First-principles data

* amorphous InGaZnO4 (cooled at 3 K/ps), O atom (of a hydroxyl; neighbours Ga at 1.84 Å (which has 4 O), Zn at 2.02 Å (5 O); H at 0.983 Å; 0.98 Å from the defect) at interstitial H (charge +1; as a hydroxyl; nearest metals Ga at 2.4 Å, Zn at 2.5 Å, In at 2.9 Å, Zn at 3.0 Å and Ga at 3.3 Å), 1 eV broadening, energy scale calibrated to ZnO's measured peak: LAK with a full core hole on r2SCAN geometries (remark: such values missed their lab check; a learned potential made the glass) O K-edge absorption onset at a cross section of 0.25 Mb 533.94 eV, center of gravity of the O K-edge absorption from 528 to 548 eV 539.57 eV, energy position of peak 1 of 2 in the O K-edge X-ray absorption near-edge structure 536.9 eV, absorption peak position E_peak at the O K edge (peak 2 of 2) 545.3 eV